First-principles data

crystal  symmetry  system  theory  density of electronic states g(E) within roughly 0.2 eV on either side of the Fermi level [states/eV per atom]
rhombohedral InSnAg4  R3  at a pressure of 8 GPa  DFT (PBE)  0.262
hexagonal Pd3Pt3GeSi2  P-62m  -  r2SCAN meta-GGA  0.181
monoclinic SbTaS4  Cm  at a pressure of 4.5 GPa  DFT-LDA  0.292
Mg2PtPb  P63/mmc  -  DFT (PBEsol)  0.198